DFT results

## NiRh in P4/mmm, no. 123
r²SCAN results
calculated band gap E_g: 0.00 eV